detailed balance with unit sticking on optB88-vdW//rev-vdW-DF2 gives Ru(Me-amd)2(CO)2 adsorbed on Ru(10-11) (Me-amd: N,N'-dimethylacetamidinate) (remark: the same calculation in rev-vdW-DF2 missed its lab check on binding energies; some starts fell apart, so it may be short-lived) a log10 of the desorption rate constant in s⁻¹ (200 °C) of -30.7, a log10 of the desorption rate constant in s⁻¹ (300 °C) of -20.9 and a log10 of the desorption rate constant in s⁻¹ (400 °C) of -14.1.
detailed balance with unit sticking on optB88-vdW//rev-vdW-DF2 predicts that HN(CH3)2 adsorbate on NbSi2(10-12), Si-terminated (remark: the same calculation in rev-vdW-DF2 missed its lab check on binding energies) has a log10 of the desorption rate constant in s⁻¹ (200 °C) of 5.2, a log10 of the desorption rate constant in s⁻¹ (300 °C) of 7.1 and a log10 of the desorption rate constant in s⁻¹ (400 °C) of 8.5.
detailed balance with unit sticking on r2SCAN+rVV10//rev-vdW-DF2 gives BF3 adsorbed on Mo(111) (remark: the same calculation in rev-vdW-DF2 missed its lab check on binding energies) a log10 of the desorption rate constant in s⁻¹ (200 °C) of 0.9, a log10 of the desorption rate constant in s⁻¹ (300 °C) of 3.6 and a log10 of the desorption rate constant in s⁻¹ (400 °C) of 5.4.
detailed balance with unit sticking on rev-vdW-DF2 predicts that CH3F adsorbate on Al3Ta(110), Al-terminated (remark: this method missed its lab check on binding energies) has a log10 of the desorption rate constant in s⁻¹ (200 °C) of 12.2, a log10 of the desorption rate constant in s⁻¹ (300 °C) of 12.5 and a log10 of the desorption rate constant in s⁻¹ (400 °C) of 12.7.
detailed balance with unit sticking on rev-vdW-DF2 predicts that MoI3 adsorbate on Mo3Si(110), Si-terminated (remark: this method missed its lab check on binding energies) has a log10 of the desorption rate constant in s⁻¹ (200 °C) of -37.1, a log10 of the desorption rate constant in s⁻¹ (300 °C) of -27.4 and a log10 of the desorption rate constant in s⁻¹ (400 °C) of -20.7.
detailed balance with unit sticking on optB88-vdW//rev-vdW-DF2 gives (CH3)2NNH2 adsorbed on Cu(111) (remark: the same calculation in rev-vdW-DF2 missed its lab check on binding energies) a log10 of the desorption rate constant in s⁻¹ (200 °C) of 8.0, a log10 of the desorption rate constant in s⁻¹ (300 °C) of 9.6 and a log10 of the desorption rate constant in s⁻¹ (400 °C) of 10.7.
detailed balance with unit sticking on r2SCAN+rVV10//rev-vdW-DF2 gives RuF5 on the Ru/Si-terminated CsCl-type RuSi(110) surface (remark: the same calculation in rev-vdW-DF2 missed its lab check on binding energies; some starts fell apart, so it may be short-lived) a log10 of the desorption rate constant in s⁻¹ (200 °C) of -31.6, a log10 of the desorption rate constant in s⁻¹ (300 °C) of -23.4 and a log10 of the desorption rate constant in s⁻¹ (400 °C) of -17.6.
detailed balance with unit sticking on rev-vdW-DF2 predicts that AlFI2 adsorbed on the Al/Rh-terminated RhAl(110) surface (remark: this method missed its lab check on binding energies; a bond is so stretched that an adsorbate may be little more than its pieces; some starts fell apart, so it may be short-lived) has a log10 of the desorption rate constant in s⁻¹ (200 °C) of -15.8, a log10 of the desorption rate constant in s⁻¹ (300 °C) of -10.1 and a log10 of the desorption rate constant in s⁻¹ (400 °C) of -6.2.
detailed balance with unit sticking on r2SCAN+rVV10//rev-vdW-DF2 predicts that SiBrCl3 on Si-terminated C54-TiSi2(111) (remark: the same calculation in rev-vdW-DF2 missed its lab check on binding energies) has a log10 of the desorption rate constant in s⁻¹ (200 °C) of 12.7, a log10 of the desorption rate constant in s⁻¹ (300 °C) of 13.3 and a log10 of the desorption rate constant in s⁻¹ (400 °C) of 13.7.
detailed balance with unit sticking on optB88-vdW//rev-vdW-DF2 gives AlH2(iPr-amd) adsorbed on Al/Co-terminated CoAl(110) (iPr-amd: N,N'-diisopropylacetamidinate) (remark: the same calculation in rev-vdW-DF2 missed its lab check on binding energies) a log10 of the desorption rate constant in s⁻¹ (200 °C) of -22.1, a log10 of the desorption rate constant in s⁻¹ (300 °C) of -15.1 and a log10 of the desorption rate constant in s⁻¹ (400 °C) of -10.1.
detailed balance with unit sticking on RPBE//rev-vdW-DF2 predicts that CH2NH adsorbed on the Al/Ir-terminated IrAl(110) surface (remark: the same calculation in rev-vdW-DF2 missed its lab check on binding energies) has a log10 of the desorption rate constant in s⁻¹ (200 °C) of 10.1, a log10 of the desorption rate constant in s⁻¹ (300 °C) of 11.5 and a log10 of the desorption rate constant in s⁻¹ (400 °C) of 12.4.
detailed balance with unit sticking on rev-vdW-DF2 gives the Al(N(CH3)2)Br2 surface species on γ-TiAl(110) cut so that Al forms the outermost layer (remark: this method missed its lab check on binding energies) a log10 of the desorption rate constant in s⁻¹ (200 °C) of -7.6, a log10 of the desorption rate constant in s⁻¹ (300 °C) of -3.1 and a log10 of the desorption rate constant in s⁻¹ (400 °C) of 0.0.
detailed balance with unit sticking on rev-vdW-DF2 gives MoBr4 adsorbed on the Mo/N-terminated (001) surface of β-Mo2N (remark: this method missed its lab check on binding energies) a log10 of the desorption rate constant in s⁻¹ (200 °C) of -45.0, a log10 of the desorption rate constant in s⁻¹ (300 °C) of -33.9 and a log10 of the desorption rate constant in s⁻¹ (400 °C) of -26.1.
detailed balance with unit sticking on optB88-vdW//rev-vdW-DF2 gives SiFI3 adsorbed on the Si/Ti-terminated Ti5Si3(0001) surface (remark: the same calculation in rev-vdW-DF2 missed its lab check on binding energies; some starts fell apart, so it may be short-lived) a log10 of the desorption rate constant in s⁻¹ (200 °C) of -4.5, a log10 of the desorption rate constant in s⁻¹ (300 °C) of -1.0 and a log10 of the desorption rate constant in s⁻¹ (400 °C) of 1.5.
detailed balance with unit sticking on r2SCAN+rVV10//rev-vdW-DF2 predicts that MoF4 adsorbed on tetragonal MoSi2(110) with mixed Mo/Si termination (remark: the same calculation in rev-vdW-DF2 missed its lab check on binding energies) has a log10 of the desorption rate constant in s⁻¹ (200 °C) of -23.2, a log10 of the desorption rate constant in s⁻¹ (300 °C) of -15.9 and a log10 of the desorption rate constant in s⁻¹ (400 °C) of -10.7.
detailed balance with unit sticking on RPBE//rev-vdW-DF2 gives CHCOH* on Rh(111) (remark: the same calculation in rev-vdW-DF2 missed its lab check on binding energies) a log10 of the desorption rate constant in s⁻¹ (200 °C) of -9.2, a log10 of the desorption rate constant in s⁻¹ (300 °C) of -4.5 and a log10 of the desorption rate constant in s⁻¹ (400 °C) of -1.2.
detailed balance with unit sticking on optB88-vdW//rev-vdW-DF2 predicts that CH2CO adsorbed on Si-terminated MnP-type RhSi(011) (axes b < a < c) (remark: the same calculation in rev-vdW-DF2 missed its lab check on binding energies) has a log10 of the desorption rate constant in s⁻¹ (200 °C) of 1.7, a log10 of the desorption rate constant in s⁻¹ (300 °C) of 4.6 and a log10 of the desorption rate constant in s⁻¹ (400 °C) of 6.6.
detailed balance with unit sticking on RPBE//rev-vdW-DF2 gives CH3CH(CH3)NCH2 on (010)-oriented NiSi with a mixed Ni/Si terminating layer (crystal axes chosen so that b < a < c) (remark: the same calculation in rev-vdW-DF2 missed its lab check on binding energies) a log10 of the desorption rate constant in s⁻¹ (200 °C) of 4.8, a log10 of the desorption rate constant in s⁻¹ (300 °C) of 7.1 and a log10 of the desorption rate constant in s⁻¹ (400 °C) of 8.7.
detailed balance with unit sticking on RPBE//rev-vdW-DF2 predicts that atomic I adsorbed on Sc/Si-terminated ScSi(010) (axes c < a < b) (remark: the same calculation in rev-vdW-DF2 missed its lab check on binding energies; the program warned about an electronic state) has a log10 of the desorption rate constant in s⁻¹ (200 °C) of -22.4, a log10 of the desorption rate constant in s⁻¹ (300 °C) of -16.1 and a log10 of the desorption rate constant in s⁻¹ (400 °C) of -11.7.
detailed balance with unit sticking on rev-vdW-DF2 predicts that CpH adsorbed on Ni-terminated δ-Ni2Si(100) (axes b < a < c) (remark: this method missed its lab check on binding energies) has a log10 of the desorption rate constant in s⁻¹ (200 °C) of -4.3, a log10 of the desorption rate constant in s⁻¹ (300 °C) of -0.4 and a log10 of the desorption rate constant in s⁻¹ (400 °C) of 2.2.
detailed balance with unit sticking on r2SCAN+rVV10//rev-vdW-DF2 gives iPr-dad adsorbed on Ni(111) (iPr-dad: 1,4-diisopropyl-1,4-diazabutadiene) (remark: the same calculation in rev-vdW-DF2 missed its lab check on binding energies) a log10 of the desorption rate constant in s⁻¹ (200 °C) of -13.8, a log10 of the desorption rate constant in s⁻¹ (300 °C) of -8.0 and a log10 of the desorption rate constant in s⁻¹ (400 °C) of -3.9.
detailed balance with unit sticking on optB88-vdW//rev-vdW-DF2 gives Al(CH3)2Cl adsorbed on Al-terminated Al3Ti(110) (remark: the same calculation in rev-vdW-DF2 missed its lab check on binding energies; an adsorbate has partly split; some starts fell apart, so it may be short-lived) a log10 of the desorption rate constant in s⁻¹ (200 °C) of 6.8, a log10 of the desorption rate constant in s⁻¹ (300 °C) of 8.5 and a log10 of the desorption rate constant in s⁻¹ (400 °C) of 9.7.
detailed balance with unit sticking on rev-vdW-DF2 predicts that Sc(MeCp)3 adsorbed on Al/Sc-terminated Al3Sc(111) (remark: this method missed its lab check on binding energies) has a log10 of the desorption rate constant in s⁻¹ (200 °C) of 2.3, a log10 of the desorption rate constant in s⁻¹ (300 °C) of 5.2 and a log10 of the desorption rate constant in s⁻¹ (400 °C) of 7.2.
detailed balance with unit sticking on optB88-vdW//rev-vdW-DF2 predicts that HN(CH3)2 on the Si-terminated IrSi(011) surface (axes b < a < c) (remark: the same calculation in rev-vdW-DF2 missed its lab check on binding energies) has a log10 of the desorption rate constant in s⁻¹ (200 °C) of 0.1, a log10 of the desorption rate constant in s⁻¹ (300 °C) of 3.0 and a log10 of the desorption rate constant in s⁻¹ (400 °C) of 5.0.